DFT results

Crystal & Symmetry & System & Functional & Remark & Result \\
\hline
interstitial Cl in a non-crystalline In-Ga-Zn mixed oxide (In:Ga:Zn = 2:1:1 by moles of metal) & - & at a site where it is a chloride anion at net charge -1, Cl bound to neighboring In at 2.42 Å and Ga at 2.61 Å, electron chemical potential at the CBM, μ_Cl = ½μ(Cl2) & HISS & a learned potential made the glass; not checked against measurements; one site in one model & energy required to form the defect in charge state -1 -1.53 eV \\
amorphous SiO2 with 4.1 OH per nm² & - & surface O atom (bonded to Si, and to Mo of the adsorbate; 0.4 Å below the adsorbate-free surface's top heavy atom) beside the adsorbed product of the step O-H* + O-Mo(NtBu)2(NMe2)* → (O)2Mo(NtBu)2* + HNMe2 (earlier: Mo(NtBu)2(NMe2)2 binds at O-H and loses NMe2 as HNMe2), coverage 0.69 per nm² & r2SCAN+rVV10 & one small patch, and a learned potential made the glass; the surface is metastable, as it has a lower form; the product may have lower forms & O-Si bond distance 1.61 angstrom; surface–adsorbate O–Mo bond length 1.97 angstrom \\
isolated neutral N–La diatomic system & - & lowest electronic state found, unrestricted calculation & scalar-relativistic r2SCAN & - & ⟨S²⟩ at 0.5 Å 2.01; ⟨S²⟩ at 0.6 Å 0.00; ⟨S²⟩ at 0.7 Å 0.00; ⟨S²⟩ at 0.8 Å 2.00; ⟨S²⟩ at 0.9 Å 0.00; ⟨S²⟩ at 1 Å 0.00 \\
Ge dangling bond back-bonded to three Ge atoms near the nitrided GeO2/Ge(001) interface & - & Ge side of interface 1, d = 0.9 Å & HISS & one site in one model; one charge is only metastable; the same calculation in HSE06 failed its lab check on Si and SiC & trap energy ET − EV for the +1/0 transition, referenced to the Ge valence band -0.35 eV \\
amorphous In-Zn mixed oxide with a molar In-to-Zn ratio of 1:1 & - & O atom (bonded to 2 In and 2 Zn; 3.07 Å from the defect) at interstitial H (charge -1; as H on metal; nearest metals Zn at 1.6 Å, In at 2.1 Å, In at 2.3 Å, Zn at 2.6 Å and Zn at 3.1 Å) & HSE06 on r2SCAN geometries & such values missed their lab check; a learned potential made the glass; usually not the lowest form at this charge; includes a lasting rearrangement of the glass & electric quadrupole coupling constant C_Q of the O-17 nucleus 4.59 MHz \\
O-covered Cu(111) at a coverage of 13.7 O atoms/nm², starting from the clean surface & - & removal of one surface atom as Cu(g), lateral cell area of 0.66 nm² & RPBE//r2SCAN+rVV10 & not checked against measurements; a rebuilt layer, which a real surface needn't reach; an upper bound & E_removal (easiest site found, any ligands from the surface) 3.22 eV \\
4H-SiC & P63mc & Ca on C's site, 4H polytype, hexagonal (h) C site, charge -1, 1 unpaired electron, Ca relaxed off the site, no free-carrier scattering, 1e20 defects/cm³, averaged over directions & r2SCAN + T-matrix and Boltzmann transport & this method missed its lab check on dopants that give free carriers; leaves out scattering by the defect's spin or reorientation; rough, as an atom is too loosely held to be harmonic; its structure depends on the supercell's size & κ_lat at 300 K with the defects modeled as pure mass disorder 298 W/mK \\
splitting of surface-bound SiH into hydrogen and silicon adatoms on the (0001) face of ruthenium precovered with 11.8 fluorine atoms per square nanometer & - & simulation cell of 1.02 nm² in the surface plane & harmonic transition-state theory on rev-vdW-DF2 & this method missed its lab check on clean surfaces' barriers; only an estimate, as no saddle converged & log₁₀(k_−1/s⁻¹), reverse step, per site with θ = 1 for each reacting adsorbate, T = 300 °C 9.9 \\
the reaction Mo(N(CH3)2)(NH)* → Mo(NH)* + N(CH3)2* on Mo/N-terminated β-Mo2N(001) & - & - & harmonic transition-state theory on optB88-vdW//rev-vdW-DF2 & the same calculation in rev-vdW-DF2 missed its lab check on barriers; the program warned about an electronic state & log₁₀(k_−1/s⁻¹), reverse step, per site with θ = 1 for each reacting adsorbate, T = 300 °C 7.8 \\
gaseous hexafluoroacetylacetone (enol) (Hhfac) & - & O atom (bonded to H and C; donating an H bond to O), isolated molecule & r2SCAN on r2SCAN+rVV10 geometries & - & Bader atomic charge q(O) in the electronic ground state -1.20 e; QTAIM charge of O in the presence of the core hole, including the hole's charge -0.72 e \\
H_i in a-In-Ga-O (In:Ga = 1:2) & - & averaged over samples, Fermi level at EC, chemical potential from ½H2 & DD-PBE0 & a learned potential made the glass; not checked against measurements & formation energy at the most stable site in charge state +1 -0.44 eV; minimum E_form over sites (q = -1, non-hydride structures omitted at q = -1) 0.15 eV \\
amorphous Si3N4 with 4.3 NH2 and 4.3 NH per nm² & - & reaction [C4H8O]* + Mo(CO)6 → [C4H8O]Mo(CO)5* + CO at a full inhibitor layer of butanal (bound by butanal → C4H8O*; 0.9 per nm²), 1.16 nm² cell & r2SCAN+rVV10 & not checked against measurements; its edge-sharing tetrahedra may be unusually reactive; one patch of a glass that a learned potential made; the separated products may be too high; the slab has a lower form & net reaction energy with reactants and products at infinite separation 1.58 eV \\
gas-phase addition pathway from MoO2I2 + NH3 to Mo(NH2O)(OH)I2 & - & - & transition-state theory with Eckart tunneling on ωB97M-V//ωB97X-D3(BJ) & not checked against measurements; part of the path wasn't followed, so the barrier may be higher; needs a change of spin, so may be far slower; may be far slower at low pressure & log10 of the per-collision reaction probability at 100 °C for the triplet pathway in the high-pressure limit -41.5; log10 of the per-collision reaction probability at 200 °C for the triplet pathway in the high-pressure limit -33.7; log10 of the per-collision reaction probability at 300 °C for the triplet pathway in the high-pressure limit -28.6; log10 of the per-collision reaction probability at 400 °C for the triplet pathway in the high-pressure limit -25.0 \\
Er-doped wurtzite AlN with Er on 50% of cation sites & - & zero stress, one Al24Er24N48 special quasirandom structure (SQS) & HSE06 & - & static dielectric constant perpendicular to c at fixed strain 10.50; clamped static relative permittivity along the c axis 14.90 \\
a parallel bilayer of WSe2 sliding from AbA BcB to AbA CaC stacking & - & at -1% biaxial strain, sites lettered from the bottom, anions in capitals & LDA & the same calculation in r2SCAN+rVV10 missed its lab check & Frenkel–Kontorova soliton width for a shear wall 4.05 nm \\
non-crystalline In–Ga–Zn oxide with [In]:[Ga]:[Zn] = 1:4:1 & - & H atom (neighbours Ga at 1.65 Å (which has 3 O), Ga at 1.88 Å (3 O); nearest O at 2.63 and 2.76 Å) at an O vacancy holding one H (charge 0; as H on metal; the missing O was bonded to 2 Ga and 1 Zn; nearest metals Ga at 1.7 Å, Ga at 2.0 Å, Zn at 2.2 Å, Ga at 3.3 Å and Ga at 3.3 Å) & HSE06 on r2SCAN geometries & a learned potential made the glass; it may ionize in a larger cell; this form is never the stable one in HSE06 & atomic s spin population ρs in the PAW sphere 0.022 electrons \\
a-Al2O3 with an OH site density of 7.2 sites/nm² & - & reaction O-H* + SiH3(nBu) → O-SiH2(nBu)* + H2 (SiH3(nBu) = butylsilane), lateral cell area: 1.11 nm² & r2SCAN+rVV10 & not checked against measurements; one patch of a glass that a learned potential made; the slab has a lower form & adsorbed-product state energy with respect to the isolated reactants -1.18 eV; net reaction energy with reactants and products at infinite separation -1.04 eV; energy cost of desorbing the volatile by-product 0.13 eV \\
α-GaN & - & Au interstitial defect, global-minimum configuration found for each charge state & HSE06 & not checked against measurements & P_min (q = 0), lowest principal value of the elastic dipole tensor Pij (P > 0 for expansion) 26.8 eV; median of the three elastic dipole tensor eigenvalues for the defect with charge 0 (positive when the crystal tends to expand) 27.9 eV; largest principal value of the elastic dipole tensor in charge state 0 (positive for lattice expansion) 36.0 eV \\
ligand-exchange reaction TaCl5 + Al(N(CH3)2)3 → Ta(N(CH3)2)Cl4 + Al(N(CH3)2)2Cl in the gas phase & - & - & ωB97X-D3(BJ) & - & Ta-N distance (new bond, first product) 1.90 angstrom; Mayer bond index for the Ta-N bond formed in the first product 1.35; q_Ta (Hirshfeld, product 1) 0.63 e; distance between the newly bonded Al and Cl atoms in the second product 2.10 angstrom; MBO of the newly formed Al–Cl bond in product 2 1.13; net charge on Al in the second product from Hirshfeld population analysis 0.57 e \\
bond scission step SiCl3OC(CH3)(CHC(CH3)(O))* → SiCl2OC(CH3)(CHC(CH3)(O))* + Cl* on the Ru/Si termination of CsCl-type RuSi(110) & - & - & optB88-vdW//rev-vdW-DF2 & not checked against measurements; a lower, chelated state may have been missed & surface reaction energy ΔE, each adsorbate in its own cell -0.73 eV \\
gas-phase reaction TeH(tBu) → TeH + tBu & - & - & a collision-limit estimate on ωB97M(2)//PBE0-D3(BJ) & not checked against measurements; spin-orbit coupling is treated only roughly & upper bound on log10(k∞/s⁻¹) at 200 °C -4.6; upper bound on log10(k∞/s⁻¹) at 300 °C -0.6; upper bound on log10(k∞/s⁻¹) at 400 °C 2.1 \\
hydroxylated wurtzite ZnO(0001), with 5.6 bridging OH per nm² & - & lateral cell area of 1.08 nm² & HSE06//r2SCAN+rVV10 & the polar slab has an unscreened field & highest occupied energy level of the slab with respect to vacuum -5.00 eV; conduction band edge position of the slab vs. vacuum -2.15 eV \\
the gas-phase ion-pair formation e⁻ + Te(CF3)Cl → Te(CF3)⁺ + Cl⁻ + e⁻ & - & - & PBE0-D3(BJ)//ωB97X-D3(BJ) & not checked against measurements & thermodynamic energy threshold E_thr at 0 K 8.25 eV \\
CH3C(CH)O on the (211) surface of iridium & - & - & rev-vdW-DF2 & - & nearest-neighbour C_ads–Ir_surf distance 2.09 angstrom; nearest-neighbour O_ads–Ir_surf distance 2.10 angstrom; d(C–H) in the adsorbate 1.10 angstrom; length of the longest C-C bond within the adsorbed species 1.50 angstrom; d(C–O) in the adsorbate 1.28 angstrom \\